DFT results

We ran r2SCAN on Ruddlesden-Popper CoSr2O4 and found that its current spin polarisation (positive for majority spin) is 61 %, its min. plasma freq. over all directions is 0.42 eV, its largest principal plasma frequency is 3.43 eV, its ρλ product is 31.3 10⁻¹⁶ Ω m², its ρλ figure of merit along the optimum axis is 21.2 10⁻¹⁶ Ω m² and its ρλ figure of merit along the least favorable axis is 831.1 10⁻¹⁶ Ω m².
When Al2YSi2 [P-3m1, trigonal] is calculated with r2SCAN, the current spin polarisation (positive for majority spin) is 0.00 %, the min. plasma freq. over all directions is 1.68 eV, the largest principal plasma frequency is 5.73 eV, the ρλ product is 17.6 10⁻¹⁶ Ω m², the ρλ figure of merit along the optimum axis is 12.4 10⁻¹⁶ Ω m² and the ρλ figure of merit along the least favorable axis is 105.3 10⁻¹⁶ Ω m².
When BaPd2Cd [Pmmn] is calculated with r2SCAN+rVV10, the current spin polarisation (positive for majority spin) is 0.00 %, the root-mean-square Fermi speed ⟨v_F²⟩^(1/2) is 6.50 10⁵ m/s, the min. plasma freq. over all directions is 2.33 eV, the ρλ product is 21.5 10⁻¹⁶ Ω m², the ρλ figure of merit along the optimum axis is 13.4 10⁻¹⁶ Ω m² and the ρλ figure of merit along the least favorable axis is 51.2 10⁻¹⁶ Ω m².
We ran r2SCAN on Nb3Li4TeO12 [P1, triclinic] and found that its current spin polarisation (positive for majority spin) is 0.00 %, its min. plasma freq. over all directions is 1.56 eV, its largest principal plasma frequency is 1.83 eV, its ρλ product is 50.0 10⁻¹⁶ Ω m², its ρλ figure of merit along the optimum axis is 46.7 10⁻¹⁶ Ω m² and its ρλ figure of merit along the least favorable axis is 53.7 10⁻¹⁶ Ω m².